Calculated properties

MnPO4 (Cmcm, orthorhombic) / PBE / lattice constant a: 5.288 Å / lattice constant b: 7.804 Å / lattice constant c: 6.516 Å / density: 3.703 g/cm³ / mean distance to the nearest neighbour: 1.604 Å / shortest distance from P to its first shell of neighbours: 1.539 Å [expt.: MnPO4 (purpurite, Pnma): density = 3.4 g/cm³]
GaAl2NAs2 (Imm2) / PBE / lattice constant a: 3.792 Å / lattice constant b: 11.35 Å / lattice constant c: 5.219 Å / density: 4.250 g/cm³ / mean distance to the nearest neighbour: 2.121 Å
FeCoB2 (Pmc21, orthorhombic) / PBEsol / lattice constant a: 3.006 Å / lattice constant b: 3.909 Å / lattice constant c: 5.190 Å / density: 7.428 g/cm³ / mean distance to the nearest neighbour: 1.951 Å / shortest distance from Fe to its first shell of neighbours: 2.084 Å
LuInGaAlO6 (Cm, monoclinic), -1.2% uniaxial deformation along [010] / PBE / lattice constant a: 12.12 Å / lattice constant b: 3.223 Å / lattice constant c: 6.063 Å / density: 6.807 g/cm³ / mean distance to the nearest neighbour: 1.941 Å / shortest distance from Lu to its first shell of neighbours: 2.199 Å